Simulation summary

α-cristobalite SiO2(101) surface with 4.9 single silanol groups per nm², band of the Si-O stretch of OH bonded to Si (the higher in wavenumber of 2 such; one mode per cell) at the reacting site after the step O-H* + Hf(MeCp)2Me(OMe) → O-Hf(MeCp)Me(OMe)* + MeCpH, 1.6 nm² per periodic cell by PBEsol (remark: the product may have lower forms) → average length of the stretching bonds 1.624 Å
Ir(111) surface with a (2×2) overlayer of O in fcc hollows at 0.25 ML coverage, band of the C-C stretch of CH bonded to two C and Ru (the lower in wavenumber of 2 such; 2 modes per cell) at the reacting site after the step RuCp2 → C10H9Ru* + H* (RuCp2 dissociates at a C-H bond of a ring), 1.0 nm² per periodic cell by PBEsol (remark: the product may have lower forms) → average length of the stretching bonds 1.433 Å
hydroxylated α-Al2O3(0001) with a bridging OH density of 15.3 nm⁻², band of the symmetric Si-C stretch of CH3 bonded to Si (one mode per cell) at the reacting site after the step O-H* + O-SiMe2(NMe2)* → (O)2SiMe2* + HNMe2 (earlier: SiMe2(NMe2)2 binds at O-H and loses NMe2 as HNMe2), 1.4 nm² per periodic cell by rev-vdW-DF2 (remark: the product may have lower forms) → average length of the stretching bonds 1.890 Å
β-Si3N4(0001) with 6.0 NH2 and 6.0 NH per nm², band of the Si-N stretch of NH2 bonded to Si (mixed with the motion of the slab's own bonds; 5 modes per cell) at the reacting site before the step Ru(dmbd)(CO)3 → Ru(dmbd)(CO)2* + CO (dmbd = 2,3-dimethylbutadiene), 1.5 nm² cell by r2SCAN+rVV10 → average length of the stretching bonds 1.728 Å, Cartesian force constant of the bonded pair projected onto the bond axis 20.2 eV/Å²
amorphous InGaZnO4 with 6.9 OH per nm², band of the W-F stretch of F bonded to W (the lower in wavenumber of 2 such; one mode per cell) at the reacting site after the step O-H* + O-WF5* → (O)2WF4* + HF (earlier: WF6 binds at O-H and loses F as HF), 1.2 nm² cell by rev-vdW-DF2 (remark: one small patch, and a learned potential made the glass; the product may have lower forms) → average length of the stretching bonds 1.920 Å
aminated monoclinic HfO2(001) with 3.8 bridging NH2 and 3.8 bridging OH per square nanometre, band of the O-H stretch of hydrogen-bonded OH bonded to two Hf (one mode per cell) at the reacting site before the step N-H* + SiMe3(NMe2) → N-SiMe3* + HNMe2, 1.1 nm² per periodic cell by rev-vdW-DF2 → average length of the stretching bonds 1.011 Å
otherwise clean Si(111)-2×2 with adatoms, band of the Si-Cl stretch of Cl bonded to Si (mixed with the motion of the slab's own bonds; one mode per cell) at the reacting site before the step Cl* + H* → HCl(g) (at an adatom and the nearest rest atom (Si-Cl and Ge-H)), 1.5 nm² per periodic cell by rev-vdW-DF2 → average length of the stretching bonds 2.092 Å
bare Mo(110) surface, band of the C-H stretch of CH3 bonded to C (the lower in wavenumber of 2 such; one mode per cell) at the reacting site before the step Et* + H* → C2H6 (earlier: C2H6 dissociates at a bond to H), 1.1 nm² per periodic cell by r2SCAN+rVV10 → average length of the stretching bonds 1.153 Å, Cartesian force constant of the bonded pair projected onto the bond axis 16.2 eV/Å²